First-principles data

crystal	space group	system	expt.	method	remark	surface energy γ [J m⁻²]
corundum-type In₂O₃	R-3c, No. 167	(0001) surface plane, 12.1-Å-thick slab	-	PET-MAD-S 1.6 (machine-learned potential)	-	1.4
RuAl2	I4/mmm	(110) surface, 13.4 Å film	-	PBEsol	doubtful: it includes the strain energy of another functional's geometry	2.0
FeB-type TiSi	Pnma	(001) surface, 5.0 Å film	-	PET-OMat-S (machine-learned potential)	-	2.3
HfTa2C3	P-3m1	(10-10) surface, 8.3 Å film	-	PBEsol	-	4.1
Fe2Si	I4/mmm	(001) surface, 4.4 Å film	-	WC	doubtful: it includes the strain energy of another functional's geometry	3.1
In₂CO	P3m1, No. 156	(11-20) surface plane, 5.5-Å-thick slab	-	PW91	doubtful: it includes the strain energy of another functional's geometry	1.0
B20 NiSi	-	(0 0 1) surface plane, 6.7-Å-thick slab	-	LDA	doubtful: it includes the strain energy of another functional's geometry	1.2
In₂GaNSb₂	I-4m2, No. 119	(1 0 0) surface plane, 4.1-Å-thick slab	-	PBE+D3	doubtful: it includes the strain energy of another functional's geometry	0.5
HfMoN₂	P-6m2, No. 187	(11-20) surface plane, 7.3-Å-thick slab	-	PBEsol	-	2.4
Cd₃HgZnTe₅	Cm, No. 8	(0 1 0) surface plane, 9.1-Å-thick slab	-	r²SCAN	doubtful: it includes the strain energy of another functional's geometry	0.2
bcc Li	-	(1 1 0) surface plane, 12.1-Å-thick slab	-	PBE	-	0.5
CdBiO2Br	P21/m	(010) surface, 8.4 Å film	-	PET-OMAD-S (machine-learned potential)	-	0.5
tetragonal HfO₂	-	(1 0 0) surface plane, 3.6-Å-thick slab	-	revPBE	-	0.7
PdNiGe₂	Pmn2₁, No. 31	(1 0 0) surface plane, 8.8-Å-thick slab	-	r²SCAN	-	1.4
SrBi₂O₆	P-31m, No. 162	(11-20) surface plane, 11.1-Å-thick slab	-	LDA	doubtful: it includes the strain energy of another functional's geometry	1.2
GaBP₂	R3m, No. 160	(11-20) surface plane, 7.1-Å-thick slab	-	LDA	doubtful: it includes the strain energy of another functional's geometry	0.8
CuPt-ordered InAlP₂	-	(11-20) surface plane, 4.0-Å-thick slab	-	PBE+D3(BJ)	doubtful: it includes the strain energy of another functional's geometry	0.8
TiO2(B)	C2/m	(001) surface, 6.3 Å film	TiO2 (rutile, P42/mnm): mean surface energy 2.2 J/m² (anhydrous surface)	PW91	doubtful: it includes the strain energy of another functional's geometry	0.4
PbGe₂C	P-6m2, No. 187	(11-20) surface plane, 5.9-Å-thick slab	-	PBE	-	0.4
Ag₂ClBr	R-3m, No. 166	(11-20) surface plane, 6.1-Å-thick slab	-	PET-OMat-S (machine-learned potential)	-	0.3
ScAlN2	R-3m	(10-10) surface, 3.5 Å film	-	PBE	-	2.0
TiNbC₂	R-3m, No. 166	(11-20) surface plane, 7.7-Å-thick slab	-	rSCAN	doubtful: it includes the strain energy of another functional's geometry	3.6
In₂GaSb₃	Imm2, No. 44	(1 0 0) surface plane, 4.5-Å-thick slab	-	PBEsol	-	0.4
NbMo2	P-3m1	(10-10) surface, 7.7 Å film	-	PBEsol	-	3.2